Simulation summary

formula & symmetry & theory & remark & enthalpy of mixing ΔH_mix from the P4/mmm end members CaLa2SnN and CaLa2SnC [meV/atom] \\
\hline
tetragonal Ca2La4Sn2CN & I4/mmm & vdW-DF & doubtful: the cell and its end members may not have kept one structure & -8.829 \\